Calculated properties

Fe3Pd4Cu [P4/mmm], (103) surface | r²SCAN | surface energy 1.79 J/m²
BaZnPF [P4/nmm, tetragonal], (201) slab | r²SCAN | surface energy 0.66 J/m²